Simulation summary

ZnAu₂Sc (Fm-3m), (110) slab, film thickness 9.2 Å by HSE (remark: doubtful) => DOS within ~0.2 eV of E_F 0.432 states/eV per atom
ZrTiAs2Te2 (Imm2) by GGA-PBEsol => wavenumber of the lowest-lying optical phonon at the Brillouin zone centre (negative if imaginary) 105.2 cm^-1
SnPd₂Ca, thin (001)-oriented layer, ≈11-Å-thick layer with the outermost Ca substituted by Cd, indices in the ordered crystal's lattice basis by GGA-PBEsol => DOS within ~0.2 eV of E_F 0.498 states/eV per atom
Sn₄TiSe₁₀ (C2/m), freestanding sheet, layer count 2 by HISS (remark: doubtful: this k-mesh is coarse for a metal) => ionisation energy 6.57 eV